Within HSE, Sn substituting for Ti (site 1 of 3) in MgTi5N6 [C2/m] (1 in 15) is found to have a ΔE<sub>sub</sub> of 6.51 eV. Zr substituting for Sr in SrMgNiGa [R3m] (1 in 8) was studied in GGA-PBEsol, where its ΔE<sub>sub</sub> equals 0.54 eV. Within GGA-PBEsol, Na<sub>Li</sub> (3-fold site) in TiLi<sub>2</sub>TeO<sub>6</sub> [R3] (site fraction 1/8) is found to have a ΔE<sub>sub</sub> of 0.94 eV. Within HSE, P<sub>As</sub> in K<sub>3</sub>BAs<sub>2</sub> [C2/c] (site fraction 1/8) is found to have a ΔE<sub>sub</sub> of -0.11 eV. Within PET-OMAD-S (machine-learned potential), N<sub>As</sub> in B<sub>4</sub>PAsSb<sub>2</sub> [Pmm2] (site fraction 1/8) is found to have a ΔE<sub>sub</sub> of 1.02 eV. Within MACE-MPA-0 (machine-learned potential), Bi<sub>Cr</sub> in 2H-chromium disulfide (site fraction 1/8) (remark: doubtful: it includes the strain energy of another functional's geometry) is found to have a ΔE<sub>sub</sub> of 4.07 eV. Mo<sub>W</sub> in Cr<sub>2</sub>WV [P4/mmm] (site fraction 1/8) was studied in r²SCAN, where its ΔE<sub>sub</sub> equals 0.06 eV. Within LDA, Ge<sub>Ga</sub> (site 1 of 3) in Ga<sub>3</sub>In<sub>4</sub>P<sub>6</sub>As [R3m] (site fraction 1/9) (remark: doubtful: it includes the strain energy of another functional's geometry) is found to have a ΔE<sub>sub</sub> of 1.15 eV.